Relaxed structures from a DFT study of these cases:
- N on O's site with added H near the interface of amorphous Al2O3 on β-Ga2O3(-201)
- N on O's site near the interface of amorphous Al2O3 on β-Ga2O3(-201)

They can include metastable forms and reference structures, such as a clean host or a free molecule. Learned potentials proposed many of the starting structures, and made any amorphous part.

A periodic cell (Al48Ga60NO161, charge +1), relaxed in r2SCAN:
270
Lattice="10.5862 0 0 0.3246 10.5813 0 0 0 25.3893" pbc="T T T"
Al 0.464 9.946 0.025
Ga 5.974 8.686 0.118
Ga 3.68 6.665 0.201
Ga 9.888 2.269 0.341
Ga 7.839 0.144 0.426
Ga 1.698 4.244 0.432
O 3.386 4.862 0.825
O 5.45 6.947 0.787
O 0.997 2.682 1.092
O 0.401 5.521 1.078
O 7.601 9.083 1.058
O 4.775 9.952 1.121
O 9.601 0.476 1.19
O 6.223 4.012 1.169
O 8.388 6.114 1.173
O 6.664 1.422 1.296
O 3.901 1.915 1.251
O 2.614 7.694 1.281
O 10.487 8.502 1.324
O 1.861 10.439 1.318
O 8.839 3.373 1.448
Ga 6.468 5.877 1.995
Ga 4.351 3.765 2.083
Ga 2.095 1.608 2.227
Ga 1.046 7.184 2.234
Ga 8.707 8.032 2.183
Ga 3.218 9.279 2.155
Ga 5.095 0.791 2.421
Ga 7.291 2.889 2.49
Ga 9.391 4.944 2.492
Ga 10.851 10.121 2.633
O 4.959 5.309 3.125
O 7.148 7.338 3.145
O 2.789 3.21 3.171
O 3.348 0.392 3.312
O 9.903 6.727 3.258
O 5.538 2.519 3.37
O 7.689 4.603 3.403
O 2.082 6.039 3.43
O 4.294 8.19 3.408
O 1.503 8.841 3.403
O 0.655 1.079 3.497
O 9.266 9.465 3.488
O 10.543 3.94 3.587
O 6.468 10.265 3.566
O 8.332 1.783 3.667
Ga 3.797 6.495 3.935
Ga 6.007 8.516 3.945
Ga 10.039 2.27 4.146
Ga 1.685 4.362 4.062
Ga 7.811 0.118 4.207
Ga 9.767 6.92 5.122
Ga 3.232 0.526 5.156
Ga 5.423 2.651 5.215
Ga 7.607 4.738 5.244
Ga 1.4 8.972 5.236
O 9.302 5.242 5.73
O 0.865 7.301 5.742
O 4.938 0.967 5.781
O 5.88 8.646 5.847
O 3.093 9.437 5.75
O 7.089 3.069 5.912
O 4.26 3.851 5.935
O 1.534 4.501 5.933
O 6.447 5.952 5.938
O 3.681 6.611 5.856
O 2.128 1.731 5.974
O 9.933 2.408 6.003
O 8.619 8.102 5.951
O 10.812 10.191 5.969
O 7.637 0.342 6.092
Ga 6.24 10.271 6.793
Ga 4.871 5.405 6.922
Ga 1.928 6.247 6.944
Ga 4.085 8.328 6.944
Ga 0.579 1.138 6.981
Ga 2.737 3.263 6.99
Ga 10.386 4.195 6.959
Ga 7.09 7.455 6.956
Ga 9.27 9.606 7.01
Ga 8.272 2.105 7.09
O 4.766 9.886 7.946
O 9.38 0.766 7.988
O 0.984 2.897 7.988
O 8.862 3.68 7.999
O 3.132 5.014 7.986
O 0.41 5.69 8.014
O 5.295 7.14 7.963
O 2.551 7.775 7.968
O 7.456 9.277 7.987
O 1.62 0.067 8.204
O 3.881 2.169 8.179
O 5.918 4.41 8.202
O 8.131 6.463 8.21
O 10.316 8.541 8.21
Ga 3.32 0.508 8.78
Ga 7.628 4.793 8.783
Ga 9.828 6.869 8.801
Ga 1.426 8.978 8.782
O 7.064 1.973 8.886
Ga 5.38 2.844 8.946
Ga 0.753 3.028 9.842
Ga 5.135 7.234 9.84
Ga 9.21 0.813 9.855
Ga 2.93 5.15 9.858
Ga 7.298 9.355 9.863
N 7.796 2.01 10.262
O 0.292 1.328 10.383
O 2.459 3.454 10.387
O 4.628 5.57 10.436
O 6.826 7.669 10.406
O 9.021 9.722 10.386
O 3.092 0.636 10.623
O 10.173 4.231 10.594
O 7.426 4.919 10.638
O 3.956 8.421 10.594
O 1.237 9.085 10.63
O 6.085 10.537 10.572
O 1.779 6.334 10.652
O 9.647 6.979 10.655
O 5.178 2.828 10.755
Ga 1.322 0.257 11.621
Ga 6.393 1.486 11.616
Ga 8.582 3.685 11.577
Ga 4.581 9.957 11.633
Ga 3.459 2.417 11.708
Ga 0.211 5.752 11.675
Ga 7.843 6.63 11.705
Ga 2.416 7.855 11.662
Ga 10.052 8.704 11.676
Ga 5.617 4.535 11.768
O 1.909 1.798 12.629
O 10.662 10.272 12.609
O 4.683 1.154 12.714
O 9.615 2.525 12.686
O 6.911 3.283 12.696
O 4.054 3.958 12.723
O 9.074 5.407 12.746
O 6.279 6.062 12.709
O 8.483 8.16 12.664
O 2.841 9.598 12.664
O 7.481 0.421 12.768
O 1.231 4.657 12.835
O 0.654 7.528 12.784
O 5.64 8.889 12.819
O 3.415 6.831 12.945
Ga 9.164 0.869 13.342
Ga 0.708 2.982 13.343
Ga 7.319 9.34 13.412
Ga 2.88 5.152 13.48
Ga 5.108 7.261 13.481
Al 2.759 9.722 14.439
Al 4.632 1.2 14.523
Al 6.866 3.367 14.512
Al 9.109 5.495 14.578
Al 0.531 7.64 14.606
O 4.418 10.137 14.931
O 6.27 1.747 14.964
O 8.528 3.864 15.03
O 1.256 0.234 15.13
O 10.744 5.97 15.104
O 9.042 0.971 15.165
O 0.66 2.883 15.166
O 5.644 4.515 15.191
O 2.137 8.226 15.161
O 7.23 9.49 15.246
O 3.483 2.305 15.344
O 2.834 5.05 15.281
O 7.98 6.671 15.302
O 5.3 7.363 15.319
O 9.95 8.753 15.392
Al 6.405 6.054 15.91
Al 1.806 1.711 15.987
Al 7.266 0.678 16.113
Al 4.029 3.888 16.096
Al 9.607 2.737 16.196
Al 5.528 9.051 16.17
Al 10.464 10.352 16.168
Al 8.426 8.288 16.422
Al 1.332 5.169 16.46
O 5.605 0.141 17.04
O 7.936 2.274 17.027
Al 2.312 8.315 16.973
O 0.074 1.378 17.106
O 10.461 4.168 17.17
O 8.689 10.212 17.231
O 1.47 6.789 17.344
O 6.723 8.09 17.337
O 3.921 9.053 17.26
O 2.621 4.174 17.438
O 6.904 5.244 17.387
O 1.005 9.462 17.448
O 2.569 1.039 17.531
O 5.067 3.507 17.652
O 9.28 7.188 17.697
Al 4.06 0.151 17.912
Al 6.949 3.399 18.076
Al 1.044 0.434 18.28
Al 8.185 5.934 18.359
Al 3.793 4.112 18.722
Al 0.295 7.416 18.687
Al 7.773 0.523 18.826
Al 10.199 4.094 18.908
O 8.445 4.243 18.97
Al 6.607 8.262 19.114
O 6.608 1.905 19.155
O 10.681 5.738 19.55
O 2.088 7.902 19.62
O 4.349 0.44 19.662
O 4.163 5.556 19.66
O 7.463 6.795 19.721
O 4.907 8.334 19.716
O 7.525 9.623 19.714
O 1.148 0.168 19.949
O 9.126 0.68 19.892
O 0.448 2.864 19.852
O 10.281 8.578 19.923
O 3.477 2.933 20.001
Al 3.592 7.169 20.115
Al 5.202 2.058 20.276
Al 1.926 3.059 20.813
Al 1.218 9.099 20.843
Al 4.398 9.709 20.794
Al 10.514 1.268 20.9
Al 9.041 9.595 20.869
O 5.808 3.712 20.968
Al 5.022 5.292 21.336
Al 0.317 5.814 21.298
Al 7.976 6.487 21.394
O 1.655 4.651 21.664
O 9.233 5.231 21.843
O 4.074 6.853 21.804
O 2.899 9.423 21.768
O 8.635 8.023 21.926
O 10.588 10.233 21.924
O 5.388 1.468 21.978
O 1.561 1.816 21.953
O 0.894 7.316 22.001
O 6.398 6.233 22.08
O 5.524 9.313 22.092
O 9.486 2.203 22.242
O 8.133 10.537 22.331
Al 6.147 0.061 22.75
Al 5.602 3.131 22.759
O 4.285 4.403 22.768
Al 5.473 7.635 22.824
Al 8.887 3.732 22.898
Al 9.255 0.639 23.213
Al 2.643 4.756 23.16
O 7.189 3.7 23.493
Al 3.096 9.405 23.555
Al 1.735 1.716 23.674
Al 0.971 7.365 23.732
Al 8.62 8.29 23.672
O 6.912 7.962 23.996
O 3.05 0.526 24.11
O 2.058 3.403 24.149
O 2.183 6.122 24.22
O 4.258 8.149 24.195
O 9.858 7.038 24.25
O 1.519 8.947 24.268
O 0.234 1.027 24.365
O 5.271 2.416 24.416
O 9.745 4.129 24.426
O 9.406 9.727 24.416
O 6.194 10.495 24.512
O 8.254 1.674 24.697
Al 4.485 0.972 25.145
Al 6.821 2.881 25.139
Al 9.584 5.65 25.302

A periodic cell (Al48Ga60NO161, net moment 1 μB), relaxed in r2SCAN:
270
Lattice="10.5862 0 0 0.3246 10.5813 0 0 0 25.3893" pbc="T T T"
Al 0.453 9.938 0.026
Ga 5.962 8.683 0.122
Ga 3.671 6.66 0.213
Ga 9.87 2.257 0.344
Ga 7.821 0.145 0.416
Ga 1.682 4.238 0.442
O 3.371 4.858 0.821
O 5.441 6.942 0.783
O 7.596 9.078 1.035
O 0.976 2.674 1.085
O 0.39 5.518 1.071
O 4.756 9.953 1.102
O 9.584 0.47 1.177
O 3.873 1.912 1.238
O 6.199 4.02 1.159
O 8.38 6.136 1.162
O 6.644 1.433 1.264
O 2.603 7.693 1.281
O 10.481 8.493 1.308
O 1.842 10.431 1.313
O 8.806 3.387 1.409
Ga 6.45 5.884 2.019
Ga 4.334 3.762 2.085
Ga 2.071 1.602 2.229
Ga 1.033 7.186 2.243
Ga 8.684 8.025 2.183
Ga 3.207 9.275 2.164
Ga 5.063 0.791 2.417
Ga 7.264 2.898 2.481
Ga 9.376 4.947 2.476
Ga 10.836 10.113 2.628
O 4.934 5.308 3.128
O 2.758 3.21 3.162
O 7.115 7.36 3.154
O 3.312 0.385 3.298
O 5.498 2.525 3.333
O 9.889 6.715 3.259
O 7.661 4.638 3.357
O 2.068 6.029 3.424
O 4.283 8.186 3.414
O 1.485 8.831 3.403
O 0.622 1.079 3.485
O 9.252 9.448 3.452
O 6.448 10.254 3.509
O 8.32 1.765 3.598
O 10.517 3.931 3.568
Ga 3.779 6.495 3.954
Ga 5.982 8.533 4.015
Ga 10.004 2.266 4.147
Ga 1.655 4.357 4.071
Ga 7.787 0.101 4.154
Ga 9.75 6.881 5.132
Ga 3.192 0.523 5.156
Ga 5.371 2.652 5.191
Ga 7.553 4.773 5.206
Ga 1.382 8.952 5.244
O 4.893 0.963 5.721
O 9.258 5.207 5.731
O 0.848 7.276 5.736
O 3.068 9.432 5.746
O 7.068 3.086 5.75
O 4.215 3.846 5.935
O 1.488 4.489 5.934
O 6.403 5.969 5.939
O 3.662 6.607 5.861
O 8.602 8.06 5.938
O 5.859 8.713 5.897
O 7.679 0.265 5.994
O 2.056 1.72 5.955
O 9.864 2.396 5.995
O 10.79 10.167 5.96
Ga 4.845 5.388 6.937
Ga 4.098 8.354 6.94
Ga 0.504 1.131 6.974
Ga 8.103 2.029 7.006
Ga 2.671 3.256 6.972
Ga 10.283 4.143 6.992
Ga 1.895 6.233 6.955
Ga 7.049 7.496 6.956
Ga 9.235 9.586 6.974
Ga 6.254 10.487 6.978
O 9.328 0.764 7.974
O 6.551 1.455 8.019
O 0.91 2.9 7.992
O 8.719 3.567 8.027
O 3.102 5.024 7.984
O 0.345 5.66 8.003
O 5.276 7.128 7.973
O 2.529 7.777 7.953
O 7.46 9.236 7.987
O 4.714 9.894 7.978
O 1.544 0.057 8.201
O 3.714 2.188 8.197
O 5.885 4.328 8.199
O 8.086 6.433 8.204
O 10.277 8.52 8.204
Ga 3.236 0.505 8.763
Ga 5.386 2.658 8.78
Ga 7.565 4.78 8.795
Ga 9.778 6.852 8.794
Ga 1.385 8.957 8.771
Ga 9.229 0.877 9.823
Ga 5.169 7.255 9.841
Ga 0.781 3.045 9.855
Ga 2.978 5.154 9.855
Ga 7.348 9.37 9.853
O 0.335 1.34 10.387
O 2.486 3.471 10.397
O 4.669 5.589 10.432
O 6.86 7.689 10.415
O 9.055 9.78 10.395
O 3.121 0.64 10.622
O 5.277 2.787 10.642
O 10.228 4.26 10.626
O 3.997 8.439 10.608
O 1.256 9.09 10.629
O 6.166 10.558 10.602
N 8.062 2.092 10.662
O 7.457 4.915 10.66
O 1.826 6.346 10.653
O 9.664 6.991 10.658
Ga 1.355 0.28 11.627
Ga 6.45 1.522 11.637
Ga 4.633 9.977 11.617
Ga 3.523 2.419 11.656
Ga 8.666 3.691 11.657
Ga 5.692 4.537 11.719
Ga 0.262 5.772 11.678
Ga 7.88 6.642 11.705
Ga 2.453 7.873 11.656
Ga 10.083 8.734 11.663
O 1.983 1.812 12.638
O 10.704 10.288 12.626
O 4.731 1.181 12.706
O 4.114 3.964 12.664
O 6.315 6.084 12.702
O 8.523 8.178 12.664
O 2.873 9.613 12.663
O 7.518 0.452 12.834
O 9.707 2.581 12.83
O 6.904 3.333 12.753
O 9.109 5.418 12.767
O 0.681 7.538 12.78
O 5.674 8.92 12.833
O 1.29 4.686 12.854
O 3.454 6.853 12.947
Ga 9.217 0.901 13.355
Ga 0.816 3.005 13.389
Ga 7.361 9.357 13.413
Ga 2.958 5.158 13.459
Ga 5.151 7.281 13.467
Al 2.786 9.741 14.434
Al 4.662 1.222 14.512
Al 6.873 3.395 14.539
Al 9.128 5.5 14.594
Al 0.556 7.648 14.595
O 4.443 10.163 14.937
O 6.288 1.768 14.999
O 1.289 0.256 15.142
O 8.537 3.88 15.078
O 10.765 5.98 15.111
O 9.078 0.989 15.188
O 0.73 2.926 15.218
O 5.652 4.544 15.216
O 2.158 8.243 15.154
O 2.871 5.059 15.267
O 8.003 6.684 15.313
O 5.323 7.384 15.313
O 7.257 9.499 15.253
O 3.518 2.319 15.351
O 9.98 8.762 15.393
Al 6.423 6.083 15.926
Al 1.85 1.724 16.008
Al 7.298 0.681 16.112
Al 4.055 3.906 16.099
Al 9.633 2.74 16.212
Al 5.554 9.063 16.162
Al 10.492 10.361 16.174
Al 1.35 5.162 16.443
Al 8.453 8.3 16.423
Al 2.334 8.317 16.96
O 5.638 0.135 17.061
O 0.102 1.383 17.124
O 7.965 2.259 17.069
O 10.47 4.182 17.184
O 8.716 10.205 17.233
O 1.497 6.789 17.341
O 6.74 8.082 17.334
O 3.942 9.056 17.255
O 2.639 4.176 17.43
O 6.922 5.252 17.395
O 2.599 1.044 17.546
O 1.033 9.464 17.451
O 5.085 3.515 17.666
O 9.303 7.195 17.701
Al 4.086 0.148 17.915
Al 6.965 3.406 18.091
Al 1.071 0.434 18.285
Al 8.204 5.944 18.362
Al 3.8 4.114 18.723
Al 0.32 7.424 18.687
Al 7.785 0.542 18.814
Al 10.209 4.104 18.917
O 8.456 4.255 18.986
Al 6.617 8.272 19.108
O 6.614 1.915 19.17
O 10.696 5.747 19.554
O 2.094 7.906 19.624
O 4.358 0.442 19.666
O 4.165 5.56 19.66
O 7.473 6.807 19.719
O 4.914 8.339 19.71
O 7.534 9.635 19.703
O 9.134 0.689 19.887
O 0.455 2.872 19.859
O 10.29 8.585 19.921
O 1.158 0.173 19.955
O 3.478 2.938 20.003
Al 3.599 7.174 20.112
Al 5.205 2.064 20.28
Al 1.93 3.066 20.822
Al 1.221 9.104 20.849
Al 4.402 9.711 20.795
Al 10.518 1.275 20.901
Al 9.045 9.606 20.863
O 5.805 3.718 20.972
Al 5.021 5.297 21.339
Al 0.318 5.821 21.303
Al 7.978 6.496 21.393
O 1.656 4.658 21.671
O 9.232 5.238 21.837
O 4.078 6.86 21.8
O 2.904 9.426 21.769
O 8.634 8.033 21.924
O 10.59 10.24 21.92
O 5.385 1.473 21.979
O 1.563 1.822 21.957
O 0.895 7.324 22.001
O 6.399 6.238 22.075
O 5.533 9.315 22.085
O 9.486 2.21 22.237
O 8.133 10.551 22.318
Al 6.149 0.067 22.747
Al 5.599 3.134 22.764
O 4.282 4.409 22.769
Al 5.474 7.64 22.825
Al 8.883 3.736 22.896
Al 9.251 0.645 23.213
Al 2.639 4.757 23.172
O 7.185 3.703 23.493
Al 3.094 9.408 23.558
Al 1.729 1.717 23.68
Al 0.969 7.369 23.734
Al 8.616 8.289 23.674
O 6.908 7.96 23.993
O 3.046 0.529 24.104
O 2.053 3.404 24.154
O 2.183 6.13 24.217
O 9.856 7.039 24.24
O 4.258 8.155 24.189
O 1.516 8.95 24.263
O 0.228 1.026 24.359
O 5.264 2.417 24.411
O 9.746 4.144 24.41
O 9.403 9.726 24.403
O 6.191 10.496 24.503
O 8.25 1.671 24.678
Al 4.481 0.97 25.146
Al 6.813 2.881 25.148
Al 9.574 5.655 25.297

A periodic cell (Al48Ga60NO161, charge +1), relaxed in r2SCAN:
270
Lattice="10.5862 0 0 0.3246 10.5813 0 0 0 25.3893" pbc="T T T"
Al 0.451 9.941 0.03
Ga 5.959 8.687 0.127
Ga 3.669 6.666 0.217
Ga 9.87 2.26 0.349
Ga 7.817 0.15 0.421
Ga 1.683 4.238 0.45
O 3.371 4.863 0.815
O 5.439 6.948 0.782
O 7.598 9.079 1.031
O 0.977 2.672 1.084
O 0.392 5.519 1.072
O 4.755 9.96 1.103
O 9.582 0.473 1.174
O 3.874 1.918 1.24
O 6.198 4.026 1.16
O 8.381 6.138 1.162
O 6.645 1.441 1.262
O 2.6 7.701 1.279
O 10.479 8.496 1.307
O 1.84 10.436 1.313
O 8.804 3.392 1.404
Ga 6.449 5.889 2.017
Ga 4.334 3.768 2.084
Ga 2.071 1.606 2.234
Ga 1.033 7.19 2.243
Ga 8.684 8.029 2.186
Ga 3.206 9.28 2.166
Ga 5.062 0.797 2.42
Ga 7.264 2.903 2.482
Ga 9.375 4.952 2.478
Ga 10.836 10.117 2.631
O 4.934 5.313 3.126
O 2.757 3.217 3.159
O 7.115 7.363 3.153
O 3.313 0.39 3.301
O 5.501 2.528 3.335
O 9.889 6.718 3.261
O 7.663 4.639 3.36
O 2.068 6.036 3.425
O 4.282 8.192 3.415
O 1.486 8.835 3.403
O 0.621 1.083 3.487
O 9.252 9.453 3.452
O 6.448 10.26 3.51
O 8.32 1.772 3.602
O 10.516 3.936 3.571
Ga 3.78 6.5 3.952
Ga 5.982 8.537 4.012
Ga 10.004 2.271 4.148
Ga 1.656 4.363 4.069
Ga 7.788 0.106 4.153
Ga 9.755 6.879 5.134
Ga 3.199 0.524 5.158
Ga 5.376 2.655 5.191
Ga 7.556 4.773 5.205
Ga 1.386 8.952 5.243
O 4.899 0.967 5.731
O 9.259 5.205 5.742
O 0.85 7.279 5.741
O 7.071 3.088 5.762
O 3.07 9.436 5.752
O 4.22 3.847 5.935
O 1.49 4.491 5.935
O 6.407 5.97 5.939
O 3.665 6.611 5.861
O 8.607 8.059 5.941
O 5.864 8.716 5.897
O 7.682 0.268 5.997
O 2.062 1.721 5.958
O 9.866 2.4 6
O 10.796 10.168 5.964
Ga 4.847 5.392 6.93
Ga 4.101 8.355 6.939
Ga 0.512 1.131 6.972
Ga 8.111 2.025 7.002
Ga 2.677 3.258 6.969
Ga 10.295 4.143 6.991
Ga 1.9 6.235 6.955
Ga 7.052 7.496 6.952
Ga 9.241 9.584 6.972
Ga 6.26 10.48 6.976
O 9.334 0.764 7.976
O 6.564 1.455 8.037
O 0.914 2.901 7.994
O 8.723 3.559 8.047
O 3.107 5.025 7.982
O 0.351 5.659 8.008
O 5.282 7.13 7.971
O 2.535 7.777 7.957
O 7.466 9.238 7.987
O 4.722 9.894 7.982
O 1.546 0.062 8.211
O 3.718 2.192 8.2
O 5.886 4.333 8.199
O 8.089 6.434 8.207
O 10.278 8.524 8.213
Ga 3.241 0.507 8.76
Ga 5.389 2.665 8.775
Ga 7.563 4.784 8.792
Ga 9.783 6.852 8.792
Ga 1.391 8.957 8.769
Ga 9.241 0.875 9.819
Ga 2.983 5.159 9.849
Ga 5.174 7.259 9.835
Ga 7.352 9.372 9.849
Ga 0.788 3.052 9.852
O 0.338 1.348 10.394
O 2.492 3.476 10.401
O 4.673 5.595 10.432
O 6.864 7.693 10.419
O 9.058 9.788 10.402
O 3.128 0.645 10.622
O 5.29 2.794 10.64
O 10.233 4.26 10.632
O 4.005 8.443 10.607
O 1.263 9.093 10.63
O 6.176 10.563 10.607
N 8.071 2.098 10.657
O 7.459 4.914 10.66
O 1.832 6.349 10.653
O 9.667 6.994 10.659
Ga 1.366 0.278 11.624
Ga 6.445 1.531 11.639
Ga 4.639 9.978 11.612
Ga 3.525 2.421 11.654
Ga 8.67 3.711 11.661
Ga 5.694 4.545 11.714
Ga 0.272 5.778 11.676
Ga 7.888 6.651 11.705
Ga 2.463 7.875 11.653
Ga 10.095 8.734 11.662
O 1.988 1.811 12.641
O 10.715 10.287 12.629
O 4.737 1.187 12.704
O 6.914 3.333 12.748
O 4.123 3.963 12.664
O 6.325 6.085 12.705
O 8.533 8.184 12.667
O 2.884 9.616 12.664
O 7.527 0.466 12.83
O 9.703 2.579 12.825
O 9.113 5.42 12.769
O 0.688 7.538 12.778
O 5.68 8.925 12.834
O 1.295 4.688 12.854
O 3.461 6.854 12.947
Ga 9.231 0.895 13.359
Ga 0.823 3.007 13.381
Ga 7.367 9.36 13.406
Ga 2.965 5.16 13.456
Ga 5.157 7.283 13.465
Al 2.798 9.743 14.433
Al 4.669 1.226 14.508
Al 6.882 3.396 14.538
Al 9.139 5.502 14.596
Al 0.566 7.649 14.592
O 4.455 10.17 14.942
O 6.298 1.769 14.995
O 1.298 0.251 15.15
O 8.547 3.879 15.078
O 0.189 5.983 15.114
O 9.085 0.988 15.19
O 0.729 2.917 15.21
O 5.662 4.543 15.22
O 2.169 8.245 15.152
O 7.268 9.508 15.249
O 2.879 5.058 15.264
O 8.015 6.686 15.317
O 5.334 7.388 15.311
O 3.527 2.321 15.351
O 9.992 8.763 15.396
Al 6.431 6.087 15.926
Al 1.861 1.727 16.003
Al 7.311 0.683 16.103
Al 4.064 3.907 16.098
Al 9.643 2.741 16.215
Al 5.566 9.066 16.16
Al 10.506 10.36 16.173
Al 1.364 5.168 16.441
Al 8.465 8.296 16.419
Al 2.349 8.318 16.952
O 5.661 0.138 17.074
O 0.108 1.381 17.127
O 7.97 2.257 17.073
O 10.487 4.182 17.184
O 8.727 10.204 17.235
O 1.517 6.791 17.344
O 6.75 8.087 17.333
O 3.953 9.062 17.254
O 2.655 4.176 17.426
O 6.929 5.258 17.398
O 2.611 1.048 17.544
O 1.041 9.458 17.463
O 5.099 3.508 17.678
O 9.317 7.202 17.703
Al 4.099 0.152 17.913
Al 6.977 3.416 18.091
Al 1.09 0.439 18.279
Al 8.211 5.953 18.364
Al 3.808 4.117 18.727
Al 0.339 7.428 18.678
Al 7.769 0.523 18.79
Al 10.218 4.114 18.917
O 8.465 4.26 18.983
Al 6.612 8.271 19.108
O 6.631 1.913 19.183
O 10.696 5.763 19.557
O 2.074 7.913 19.636
O 4.361 0.449 19.664
O 4.16 5.569 19.659
O 7.478 6.814 19.721
O 4.907 8.344 19.707
O 7.532 9.635 19.706
O 9.127 0.696 19.89
O 0.456 2.883 19.866
O 10.27 8.611 19.919
O 1.132 0.184 19.953
O 3.476 2.943 20.006
Al 3.589 7.181 20.114
Al 5.199 2.07 20.284
Al 1.932 3.082 20.829
Al 4.407 9.717 20.796
Al 10.532 1.292 20.922
Al 1.22 9.114 20.872
Al 9.014 9.607 20.9
O 5.803 3.723 20.965
Al 5.016 5.305 21.337
Al 0.315 5.827 21.308
Al 7.972 6.5 21.397
O 1.655 4.672 21.675
O 9.229 5.247 21.836
O 4.071 6.869 21.799
O 2.902 9.442 21.767
O 8.629 8.041 21.933
O 10.58 10.248 21.919
O 5.378 1.48 21.979
O 1.556 1.831 21.96
O 0.876 7.349 21.991
O 6.392 6.244 22.073
O 5.537 9.319 22.083
O 9.477 2.215 22.224
O 8.126 10.572 22.308
Al 6.141 0.076 22.753
Al 5.595 3.139 22.769
O 4.278 4.41 22.76
Al 5.468 7.646 22.83
Al 8.877 3.746 22.898
Al 9.243 0.654 23.227
Al 2.64 4.766 23.178
O 7.182 3.708 23.49
Al 3.094 9.417 23.563
Al 1.729 1.725 23.688
Al 0.966 7.379 23.734
Al 8.613 8.28 23.694
O 6.903 7.961 23.994
O 3.046 0.537 24.104
O 2.052 3.412 24.155
O 2.182 6.145 24.207
O 9.856 7.036 24.239
O 4.256 8.164 24.188
O 1.511 8.961 24.256
O 0.223 1.033 24.354
O 5.263 2.421 24.412
O 9.746 4.144 24.405
O 9.398 9.728 24.397
O 6.191 10.5 24.505
O 8.25 1.672 24.672
Al 4.481 0.975 25.152
Al 6.812 2.886 25.152
Al 9.576 5.652 25.3
